## bare W₂N(001) with the tetragonal β-Mo₂N structure, HfCl4 adsorbed on a full inhibitor layer of (dimethylamino)trimethylsilane (bound by SiMe3(NMe2) → SiC5H14N* + ½ H2; 2.0 per nm²), 1.46 nm² supercell
r2SCAN+rVV10 results
remark: its electronic state is in doubt; the slab has a lower form
minimum Cl(molecule)–W(surface) distance: 2.48 Å

## bare W(110), TaCl5 adsorbed on a full inhibitor layer of aniline (bound by aniline → C6H6N* + ½ H2; 2.7 per nm²), less one molecule per cell,, 1.48 nm² cell
r2SCAN+rVV10 results
minimum Cl(molecule)–W(surface) distance: 2.51 Å
minimum Ta(molecule)–W(surface) distance: 2.72 Å
vertical position of the precursor's Ta atom relative to the topmost non-hydrogen atom of the unperturbed layer, positive above: 0.1 Å
total Bader charge of the adsorbed molecule: -1.49 e